Calculated properties

Q: What does HSE06 hybrid DFT give for the (110) surface of MnIrCoAl (F-43m) (8.3 Å film)?
A: The computed band gap is 0.0 eV.

Task: estimate the GGA-PBEsol result for InAl4P3Sb2 (Imm2, #44).
Answer: computed band gap 0.6 eV

Task: estimate the HSE06 hybrid DFT result for the (110) surface plane of Na2KSb (Fm-3m, #225) (thickness t = 13.6 Å).
Answer: computed band gap 0.9 eV
In the lab, Na2KSb (cubic, Fm-3m) shows a band gap of 1.0 eV (p-type photocathode).

Task: estimate the r2SCAN meta-GGA result for the (001) surface plane of HgCs2Br (Cmcm, #63) (thickness t = 7.7 Å).
Answer: computed band gap 0.0 eV